AM05 run on 6H-SiC, Ru incorporated on the Si sublattice (site 2 of 3), 1 in every 24 substituted (remark: doubtful) finished: calculated maximum gap around the Fermi energy = 0.547 eV; vs measured: undoped SiC (6H, P63mc): band gap 3.02 eV (indirect)
HSE12s run on MnPdTe [R3m], Cd substituting for Mn, 1 in 8 finished: net spin magnetic moment per cell = 5.002 Bohr magnetons, highest spin moment of any atom = 4.635 Bohr magnetons
HSE06 hybrid DFT run on Co3Ni4Al7 [P4mm] (remark: doubtful: it includes the strain energy of another functional's geometry) finished: formation energy per atom = -0.6 eV per atom
HSE06 hybrid DFT run on HfZr3V4C6N2 [Pm] finished: calculated band gap = 0.0 eV
GGA-PBEsol run on CaTiF6, slab cut parallel to the (001) plane, thickness of about 8 Å, with substitution of the outermost F by H finished: electron affinity = 4.3 eV
rVV10 run on Mo3S3SeTe2 [Cm], ultrathin sheet, 2L finished: calculated direct band gap = 0.439 eV
HSE06 hybrid DFT run on BiGaSe3 [P21/m], (010) surface, 11.7 Å film (remark: doubtful: the cells may differ in a second way, such as a distortion that only some of them made, so their differences needn't come from the stated change) finished: calculated direct band gap = 2.057 eV
PET-MAD-S 1.6 (machine-learned potential) run on Y3Pd3ZnCd2 [Amm2] finished: formation energy per atom = -0.8 eV per atom
GGA-PBEsol run on Cd4Zn2Se5Te [P3m1], Br incorporated on the Se sublattice (site 2 of 5), 1 in every 15 substituted finished: calculated HOMO-LUMO energy gap ΔEHL = 0.000 eV
PET-OMAD-S (machine-learned potential) run on Ti4Nb2Mo [P-1] finished: average volume per atom = 17 Å³/atom
vdW-DF-C09 run on KAuCdS2(010) slab [P2/c], 10.7 Å thick film finished: ionization potential (IP) = 4.9 eV
HSE06 hybrid DFT run on andalusite (Al2SiO5), Ge incorporated on the Si sublattice, 1 in every 4 substituted finished: calculated maximum gap around the Fermi energy = 6.497 eV, calculated HOMO-LUMO energy gap ΔEHL = 6.497 eV; vs measured: undoped Al2SiO5 (andalusite, Pnnm): band gap 9.2 eV (300 K, normal-incidence specular reflectance)
vdW-DF-C09 run on TiO2 [P63/mmc] (remark: doubtful: it includes the strain energy of another functional's geometry) finished: formation energy per atom = -3.1 eV per atom; vs measured: TiO2 (rutile, P42/mnm): formation enthalpy -944 kJ/mol (298 K)
r2SCAN meta-GGA run on Nb6Zn2MgIn3 [I4mm] finished: density of states N(E) averaged over approximately EF ± 0.4 eV = 0.436 states/eV per atom, ΔE_mix vs. P4/mmm Nb3ZnIn2 and P4/mmm Nb3ZnMg2 = -36.90 meV/atom
DFT-LDA run on Mo4Cr5 [I4/mmm], neutral Cr monovacancy (8-fold site), supercell of 27 atoms, under molybdenum-rich conditions (remark: doubtful: it includes the strain energy of another functional's geometry) finished: formation energy E_f = 3.2 eV
r2SCAN+rVV10 run on W4STe7 [Cm], Sb incorporated on the Te sublattice (site 2 of 7), 1 in every 14 substituted finished: unit-cell edge length a = 28.60 Å, b lattice parameter = 3.500 Å, c-axis lattice parameter = 6.053 Å, mean distance between the dopant and its 3 nearest neighbours = 2.771 Å, volumetric strain based on volume per atom = -0.518 %
GGA-PBEsol run on CdO [P63mc], neutral Cd interstitial, 32-atom cell finished: calculated HOMO-LUMO energy gap ΔEHL = 0.000 eV
r2SCAN meta-GGA run on Ruddlesden-Popper Ba2ZrO4 [I4/mmm], Na incorporated on the Ba sublattice, 1 in every 10 substituted finished: calculated maximum gap around the Fermi energy = 3.649 eV, calculated HOMO-LUMO energy gap ΔEHL = 0.000 eV
HSE06 hybrid DFT run on ZrSi2C3 [Pmm2], neutral H interstitial defect, simulation box of 24 atoms finished: calculated maximum gap around the Fermi energy = 0.532 eV, calculated HOMO-LUMO energy gap ΔEHL = 0.000 eV
HSE06 hybrid DFT run on tetragonal Na3SbS4 [P-421c] finished: formation energy per atom = -0.9 eV per atom
GGA-PBEsol run on Mg6LaCu2 [P4/mmm], Mn incorporated on the Cu sublattice, 12.5% Mn substitution finished: net spin magnetic moment per cell = 2.893 Bohr magnetons, highest spin moment of any atom = 3.330 Bohr magnetons
HISS run on FrNa2P [Pmmn] finished: calculated maximum gap around the Fermi energy = 0.887 eV, calculated HOMO-LUMO energy gap ΔEHL = 0.887 eV
GGA-PBEsol run on PdAl2 [Fm-3m], Ag substituting for Pd, 1 in 8 finished: density of states N(E) averaged over approximately EF ± 0.4 eV = 0.386 states/eV per atom
DFT-LDA run on YIrGe [Pnma] finished: calculated band gap = 0.0 eV